Simulation summary

Q: What does PET-OMAD-S (machine-learned potential) give for rutile germanium(IV) oxide (+1.5% uniaxial strain along [001])?
A: The elastic strain energy is 2.657 meV atom⁻¹ and the tension-positive uniaxial stress is 5.983 GPa.

Q: What does PET-OMAD-S (machine-learned potential) give for dolomite (CaMgC2O6) (-3.6% biaxial strain in the (0001) plane)?
A: The elastic strain energy is 18.16 meV atom⁻¹ and the average of the two in-plane principal stresses (tension taken as positive) is -7.793 GPa.

Q: What does PET-OMAD-S (machine-learned potential) give for ordered TiSi0.5Ge0.5 (space group P2/m, no. 10) (+3% biaxial strain in the (001) plane)?
A: The elastic strain energy is 17.48 meV atom⁻¹ and the average of the two in-plane principal stresses (tension taken as positive) is 5.996 GPa.

Q: What does DFT (LDA) give for ordered In0.75Ga0.25Sb0.25As0.75 (space group R3m, no. 160) (-1% biaxial strain in the (0001) plane)?
A: The elastic strain energy is 2.191 meV atom⁻¹ and the average of the two in-plane principal stresses (tension taken as positive) is -1.283 GPa.

Q: What does DFT-PBEsol give for gallium aluminum antimonide (Ga2AlSb3) (space group Imm2, no. 44) (-3% uniaxial strain along [100], other dimensions held)?
A: The elastic strain energy is 8.684 meV atom⁻¹ and the tension-positive uniaxial stress is -3.218 GPa.

Q: What does MACE-MPA-0 (machine-learned potential) give for ordered Sn0.2Ge0.4Si0.4 (space group Cm, no. 8) (-2% biaxial strain in the (100) plane)?
A: The elastic strain energy is 7.648 meV atom⁻¹ and the average of the two in-plane principal stresses (tension taken as positive) is -2.575 GPa.

Task: estimate the DFT (LDA) result for CuSbPCl (space group P3m1, no. 156) (-0.75% biaxial strain in the (0001) plane).
Answer: elastic strain energy 0.748 meV atom⁻¹ and average of the two in-plane principal stresses (tension taken as positive) -0.751 GPa

Q: What does MACE-MPA-0 (machine-learned potential) give for niobium molybdenum nitride (NbMoN2) (space group Imm2, no. 44) (+3% biaxial strain in the (001) plane, other dimensions held)?
A: The elastic strain energy is 48.91 meV atom⁻¹ and the average of the two in-plane principal stresses (tension taken as positive) is 22.69 GPa.

Task: estimate the SevenNet-0+D3(BJ) (machine-learned potential) result for 2H-tungsten(IV) selenide (space group P6_3/mmc, no. 194) (+4.5% shear strain between [1-100] and [0001]).
Answer: elastic strain energy 1.096 meV atom⁻¹ and shear stress component 0.345 GPa

Q: What does MACE-MPA-0+D3(BJ) (machine-learned potential) give for tetragonal CsAuI3 (space group I4/mmm) (-2.4% biaxial strain in the (100) plane)?
A: The elastic strain energy is 3.572 meV atom⁻¹ and the average of the two in-plane principal stresses (tension taken as positive) is -0.604 GPa.

Q: What does Stillinger-Weber (force field) give for ordered CdS0.5Se0.5 (space group P3m1, no. 156) (+1% biaxial strain in the (0001) plane)?
A: The elastic strain energy is 2.020 meV atom⁻¹ and the average of the two in-plane principal stresses (tension taken as positive) is 1.216 GPa.

Task: estimate the PET-OMAD-S+D3(BJ) (machine-learned potential) result for ordered MoSe1.5Te0.5 (space group P3m1, no. 156) (-1.2% biaxial strain in the (0001) plane).
Answer: elastic strain energy 3.830 meV atom⁻¹ and average of the two in-plane principal stresses (tension taken as positive) -2.660 GPa

Q: What does PET-OMat-S (machine-learned potential) give for MoSiC2 (space group P3m1, no. 156) (+2.4% biaxial strain in the (10-10) plane, other dimensions held)?
A: The elastic strain energy is 20.25 meV atom⁻¹ and the average of the two in-plane principal stresses (tension taken as positive) is 11.18 GPa.

Task: estimate the SevenNet-l3i5 (machine-learned potential) result for intermetallic Mn3Fe3Sn2 (space group P-6m2, no. 187) (+0.5% biaxial strain in the (0001) plane).
Answer: elastic strain energy 0.566 meV atom⁻¹ and average of the two in-plane principal stresses (tension taken as positive) 1.296 GPa

Task: estimate the DFT-PBEsol result for cubic strontium titanium trioxide (space group Pm-3m, no. 221) (+1.6% uniaxial strain along [111], other dimensions held).
Answer: elastic strain energy 2.833 meV atom⁻¹ and tension-positive uniaxial stress 5.166 GPa

Task: estimate the MACE-MPA-0 (machine-learned potential) result for In2GeHfO7 (space group Cm, no. 8) (-3% biaxial strain in the (001) plane).
Answer: elastic strain energy 17.16 meV atom⁻¹ and average of the two in-plane principal stresses (tension taken as positive) -6.311 GPa

Task: estimate the PET-OMat-S (machine-learned potential) result for intermetallic TaW2Mo2 (space group C2/m, no. 12) (-0.8% biaxial strain in the (001) plane).
Answer: elastic strain energy 2.523 meV atom⁻¹ and average of the two in-plane principal stresses (tension taken as positive) -3.071 GPa

Task: estimate the PET-OMat-S (machine-learned potential) result for ruthenium niobium oxide (RuNbO4) (space group Cmmm, no. 65) (+0.8% biaxial strain in the (100) plane).
Answer: elastic strain energy 2.327 meV atom⁻¹ and average of the two in-plane principal stresses (tension taken as positive) 4.027 GPa

Q: What does CHGNet 0.3.0+D3(BJ) (machine-learned potential) give for orthorhombic silicon(IV) selenide (space group Ibam, no. 72) (+1.5% biaxial strain in the (001) plane, other dimensions held)?
A: The elastic strain energy is 1.044 meV atom⁻¹ and the average of the two in-plane principal stresses (tension taken as positive) is 0.401 GPa.

Task: estimate the DFT-PBE result for chalcopyrite CGSe (+1.5% biaxial strain in the (001) plane).
Answer: elastic strain energy 2.370 meV atom⁻¹ and average of the two in-plane principal stresses (tension taken as positive) 1.109 GPa

Q: What does MACE-MPA-0 (machine-learned potential) give for In2Al3As4Sb (space group R3m) (+1.6% uniaxial strain along [11-20])?
A: The elastic strain energy is 1.372 meV atom⁻¹ and the tension-positive uniaxial stress is 1.018 GPa.

Q: What does DFT-PBEsol give for NaTi2CAs (space group P4mm, no. 99) (-1.2% uniaxial strain along [100])?
A: The elastic strain energy is 0.909 meV atom⁻¹ and the tension-positive uniaxial stress is -1.265 GPa.

Task: estimate the DFT-PBEsol result for ordered In0.25Ga0.75As0.75Sb0.25 (space group Amm2, no. 38) (+1.5% shear strain between [010] and [100]).
Answer: elastic strain energy 0.399 meV atom⁻¹ and shear stress component 0.335 GPa

Task: estimate the DFT-PBEsol result for wurtzite CdSe (space group P63mc) (+1.6% biaxial strain in the (0001) plane).
Answer: elastic strain energy 3.283 meV atom⁻¹ and average of the two in-plane principal stresses (tension taken as positive) 1.296 GPa

Task: estimate the PET-OMat-S (machine-learned potential) result for δ-Pd2Al3 (-1.5% biaxial strain in the (11-20) plane).
Answer: elastic strain energy 5.663 meV atom⁻¹ and average of the two in-plane principal stresses (tension taken as positive) -3.803 GPa

Q: What does PET-MAD-S 1.6+D3(BJ) (machine-learned potential) give for InGa2AlSe4 (space group P3m1) (-2% biaxial strain in the (0001) plane)?
A: The elastic strain energy is 7.369 meV atom⁻¹ and the average of the two in-plane principal stresses (tension taken as positive) is -2.380 GPa.

Task: estimate the DFT-PBEsol result for GeSc2Se2Te2 (space group I-4m2, no. 119) (-1.6% biaxial strain in the (001) plane).
Answer: elastic strain energy 7.636 meV atom⁻¹ and average of the two in-plane principal stresses (tension taken as positive) -2.890 GPa

Q: What does PET-MAD-S 1.6 (machine-learned potential) give for SnSi4C5 (space group P3m1) (-2% uniaxial strain along [1-100])?
A: The elastic strain energy is 5.286 meV atom⁻¹ and the tension-positive uniaxial stress is -7.555 GPa.

Q: What does r²SCAN+rVV10 give for VFeP2S6 (space group C2) (+2% biaxial strain in the (001) plane) (remark: doubtful: it includes the strain energy of another functional's geometry)?
A: The elastic strain energy is 12.62 meV atom⁻¹.

Task: estimate the rigid-ion Morse (force field) result for Ba2ZrTiO6 (space group Fm-3m) (+2% biaxial strain in the (001) plane).
Answer: elastic strain energy 8.613 meV atom⁻¹ and average of the two in-plane principal stresses (tension taken as positive) 4.845 GPa

Task: estimate the PET-OMat-S+D3(BJ) (machine-learned potential) result for ordered Ge0.5Si0.5C (space group P3m1, no. 156) (+1% biaxial strain in the (0001) plane).
Answer: elastic strain energy 3.557 meV atom⁻¹ and average of the two in-plane principal stresses (tension taken as positive) 5.038 GPa

Q: What does PBE+D3(BJ) give for Li3N-type trisodium nitride (+1.12% shear strain between [0001] and [1-100])?
A: The elastic strain energy is 0.073 meV atom⁻¹ and the shear stress component is 0.103 GPa.